GaZn$_2$BaP (I4mm)
functional: DFT-r2SCAN
mean Bader basin volume (Ba): 25.0 Å³
mean Bader basin volume (Zn): 17.1 Å³
mean Bader basin volume (Ga): 19.4 Å³
mean Bader basin volume (P): 25.8 Å³

La$_4$N$_2$Te$_3$ (C2/m)
functional: r2SCAN+rVV10
mean Bader basin volume (La): 22.8 Å³
mean Bader basin volume (N): 16.9 Å³
mean Bader basin volume (Te): 44.4 Å³

Cu$_2$MgSr (Pmmn)
functional: DFT-r2SCAN
mean Bader basin volume (Sr): 22.6 Å³
mean Bader basin volume (Mg): 11.0 Å³
mean Bader basin volume (Cu): 29.1 Å³

Ir$_2$TaHfSr (I$\bar{4}$m2)
functional: DFT-r2SCAN
mean Bader basin volume (Sr): 18.1 Å³
mean Bader basin volume (Hf): 14.9 Å³
mean Bader basin volume (Ta): 17.3 Å³
mean Bader basin volume (Ir): 29.5 Å³

ZrI2 (Pmn21)
functional: r2SCAN+rVV10
mean Bader basin volume (Zr): 17.4 Å³
mean Bader basin volume (I): 39.6 Å³

Tl5At2Cl3 (C2/m)
functional: r2SCAN+rVV10
mean Bader basin volume (Tl): 32.6 Å³
mean Bader basin volume (At): 53.1 Å³
mean Bader basin volume (Cl): 32.8 Å³

beta-Cu$_2$As$_2$O$_7$
functional: r2SCAN+U
mean Bader basin volume (Cu): 10.3 Å³
mean Bader basin volume (As): 7.3 Å³
mean Bader basin volume (O): 14.2 Å³

AmPd2Au3 (P6/mmm)
functional: DFT-r2SCAN
mean Bader basin volume (Am): 22.4 Å³
mean Bader basin volume (Pd): 17.5 Å³
mean Bader basin volume (Au): 20.4 Å³

SnZn$_2$Au$_9$Ca$_2$ (C222)
functional: DFT-r2SCAN
mean Bader basin volume (Ca): 13.3 Å³
mean Bader basin volume (Au): 22.2 Å³
mean Bader basin volume (Zn): 12.8 Å³
mean Bader basin volume (Sn): 17.5 Å³

Y$_2$AsO (R$\bar{3}$m)
functional: DFT-r2SCAN
mean Bader basin volume (Y): 15.1 Å³
mean Bader basin volume (As): 29.7 Å³
mean Bader basin volume (O): 15.6 Å³

Ni$_9$VSb$_2$ (P4/mmm)
functional: DFT-r2SCAN
mean Bader basin volume (V): 9.2 Å³
mean Bader basin volume (Ni): 11.4 Å³
mean Bader basin volume (Sb): 16.4 Å³

GaIn$_2$Ag$_2$ (C2/m)
functional: DFT-r2SCAN
mean Bader basin volume (Ag): 20.5 Å³
mean Bader basin volume (In): 23.6 Å³
mean Bader basin volume (Ga): 18.3 Å³

HfInCuS$_3$ (P2$_1$/m)
functional: DFT-r2SCAN
mean Bader basin volume (Cu): 12.1 Å³
mean Bader basin volume (In): 28.0 Å³
mean Bader basin volume (Hf): 12.2 Å³
mean Bader basin volume (S): 26.2 Å³

Ga$_2$In$_5$Ca$_4$ (P2/m)
functional: DFT-r2SCAN
mean Bader basin volume (Ca): 15.0 Å³
mean Bader basin volume (In): 34.2 Å³
mean Bader basin volume (Ga): 27.8 Å³

CaCuV2O7 (P2/c)
functional: r2SCAN+U
mean Bader basin volume (Ca): 12.1 Å³
mean Bader basin volume (Cu): 11.6 Å³
mean Bader basin volume (V): 7.5 Å³
mean Bader basin volume (O): 16.1 Å³

Sr$_2$GeO$_4$ (P2$_1$/m)
functional: DFT-r2SCAN
mean Bader basin volume (Sr): 17.1 Å³
mean Bader basin volume (Ge): 7.8 Å³
mean Bader basin volume (O): 17.0 Å³